First-principles data

Q: What does r2SCAN give for HfV(PO4)3 (R3c)?
A: The convex hull distance ΔE_hull is 51 meV atom⁻¹, the E_coh is 5.90 eV/atom, the mass density is 3.62 g/cm³ and the energy of formation including the spin-orbit interaction is -2.648 eV/atom.